Computed values

| formula | symmetry | case | method | remark | result |
|---|---|---|---|---|---|
| Al₇BN₈ | Cm | Ti(Al), atomically ordered alloy, substitution at the 4b Wyckoff site, 4 neighbouring N atoms, average site–N distance 1.90 Å | r2SCAN with HSE06 band edges | a charge may not be stable; the carriers may be the host's own; this method missed its lab check | minimum stable charge q_min -2 e |
| clean C54-TiSi₂(001) surface | - | reaction MoO2Cl2 → MoO2Cl* + Cl* at a full inhibitor layer of pyridine (bound by pyridine → C5H4N* + H*; 3.8 per nm²), less one molecule per cell,, in-plane cell area 1.57 nm², pressure of the gas 10 Pa | transition-state theory on rev-vdW-DF2//r2SCAN+rVV10 | not checked against measurements; from a constrained structure, not a true saddle; the slab has a lower form; with estimated vibrations | log10 γ (γ = reaction probability per collision) at 400 °C 0.0 |
| V_O near the interface of SiO₂ on Si₀.₅Ge₀.₅(001), Si₀.₅Ge₀.₅ lattice-matched in plane to Si | - | depth 0.7 Å in a-SiO₂ from interface 2, 2-fold Si-coordinated site, EF = EV(Si₀.₅Ge₀.₅), O₂ molecule as reference | r²SCAN | one site in one model; includes a wider rearrangement of the stack; the carrier is trapped on other atoms nearby; not converged with the cell's size; not checked against measurements | E^f (q = -2) 8.20 eV |
| shorted MFM capacitor with a Pca21 ZrO₂(001) ferroelectric layer and LaNiO₃(001) electrodes (NiO₂ termination) | - | 8 cation planes thick, cubic perovskite LaNiO3 strained to fit the film, abrupt single-domain model, polarization counted from cubic fluorite | r2SCAN+rVV10 | not checked against measurements; the electrode is strained by up to 5.7%; an electrode reconstructed; carriers spilled into the film in r2SCAN+rVV10, so barriers and fields reflect a pinned band edge, not the interface | E⊥ in the film (normal to the film plane, negative if opposing P) -2.2 MV/cm |
| amorphous In-Ga-Zn oxide (In:Ga:Zn = 1:1:2) | - | O atom (bonded to 1 In, 1 Ga and 1 Zn; 3.04 Å from the defect) at an O vacancy holding one H (charge -1; as H on metal; the missing O was bonded to 1 In and 2 Zn; nearest metals Zn at 1.9 Å, Zn at 2.3 Å, Zn at 2.9 Å, In at 2.9 Å and Zn at 3.3 Å) | LAK on r2SCAN geometries | such values missed their lab check; a learned potential made the glass; it may ionize in a larger cell; metals trap two of the electrons, and in HSE06 such forms are almost never as stable as charge +1; includes a lasting rearrangement of the glass | nuclear quadrupole coupling constant C_Q of ¹⁷O -2.60 MHz |
| model Ru native oxide: disordered RuO₂ overlayer on Ru(0001), 3.8 OH per nm² | - | reaction O-H* + Hf(NMe2)4 → O-Hf(NMe2)3* + HNMe2 (Hf(NMe2)4 = tetrakis(dimethylamido)hafnium) at a full inhibitor layer of (dimethylamino)trimethylsilane (bound by SiMe3(NMe2) + H* → SiC3H9* + C2H7N; 2.5 per nm²), surface cell area 1.57 nm² | r2SCAN+rVV10 | not checked against measurements; a surface atom is drawn up, over an unknown barrier; one patch of a glass that a learned potential made; the separated products may be too high | energy of the separated products relative to the separated reactants -0.05 eV |
| gas-phase reaction Si(OCH3)3(CH2CH2CH3) + cyclo[OSiH2OSiH2] → Si(OCH3)2(CH2CH2CH3)(OSiH2OSiH2OCH3) | - | second reactant: a molecular model of a siloxane ring of two Si; surface modeled: silica | ωB97M-V//ωB97X-D3(BJ) | not checked against measurements | enthalpy barrier at 298 K with respect to the free reactants on the singlet potential energy surface -8.1 kJ mol⁻¹ |
| gas-phase reaction SiMe2(OMe)2 → SiMe2(OMe) + OMe | - | - | r2SCAN-D4//PBE0-D3(BJ) | not checked against measurements | bond-breaking enthalpy at 298 K 469.4 kJ mol⁻¹ |
| methylated amorphous SiO₂ with 2.8 × 10¹⁴ Si-CH₃/cm² and 1.4 × 10¹⁴ OH/cm² (SiOCH model) | - | reaction C4H12NSi* + H2O → C4H13NOSi + H* at a full inhibitor layer of bis(dimethylamino)dimethylsilane (bound by SiMe2(NMe2)2 + H* → SiC4H12N* + C2H7N; 0.7 per nm²), surface cell area 1.45 nm² | optB88-vdW//r2SCAN+rVV10 | r2SCAN+rVV10 missed its lab check on layers' densities and losses; one patch of a glass that a learned potential made; the slab may have a lower form | surface reaction barrier starting from the adsorbed state 1.56 eV; ΔE‡ relative to the separated reactants 1.22 eV; ΔE, separated reactants → adsorbed products -0.20 eV; energy of the separated products relative to the separated reactants 0.79 eV; energy required to desorb the gaseous product 1.00 eV |
| second transition state for Si–O bond cleavage in Si(OSiH₃)₂F-OSiH₃ (SiO₂ cluster model) by HF in aqueous solution | - | 3 further explicit waters, etchant at 1 mol/L, associative path; at this point: Si-O breaks and H transfer | B3LYP-D4/C-PCM | - | Si–O distance to the leaving group 2.279 Å; imaginary-mode frequency νi (magnitude) 151 cm^-1 |
| inelastic electron–Ge(O)H₂ collision yielding the anion O⁻ and a GeH₂⁺ cation made of loosely bound fragments in the gas phase | - | - | PBE0-D3(BJ)//ωB97X-D3(BJ) | not checked against measurements | reaction threshold energy from thermochemistry at 0 K 11.87 eV |
| *HCOOH → *CHOH + *O on Mo(110) predosed with fluorine to 10.7 atoms nm⁻² | - | supercell area of 1.12 nm² | rev-vdW-DF2 | this method missed its lab check on clean surfaces' barriers; the layer has a lower arrangement that the search missed; the layer rearranges into a higher form than its reference, and a lower one may exist; the barrier may be far too high, as the top wasn't joined to the reactant; any barrier to entering the layer is left out; no saddle, as the path falls straight to the products | maximum energy along the proposed reaction path, relative to the gas-phase reactant -0.96 eV |